Simulation summary

RPBE on rescaled rev-vdW-DF2 geometries run on Sc in place of one Co atom 0.9 Å below the Co/Si-terminated CoSi(100) surface, Sc relaxes off the site (remark: the same calculation in rev-vdW-DF2 missed its lab check on pure metals) finished: segregation energy E_seg with respect to the same type of site at a depth of 4.3 Å (negative if this site is favoured) = -2.27 eV